At the LAK on r2SCAN geometries level, an H atom (neighbours Ga at 1.65 Å (which has 3 O), In at 1.97 Å (4 O); nearest O at 2.59 and 2.74 Å) at an O vacancy holding one H (charge +1; as H on metal; the missing O was bonded to 2 In and 1 Ga; nearest metals Ga at 1.7 Å, In at 2.0 Å, In at 2.4 Å, Ga at 3.3 Å and Zn at 3.8 Å) in reduced-density amorphous InGaZnO₄ (ρ = 4.75 g cm⁻³) (remark: such values missed their lab check, which had only other elements; a learned potential made the glass) shows a NQCC C_Q for ²H of 0.085 MHz and an asymmetry parameter η of the electric field gradient tensor of 0.03.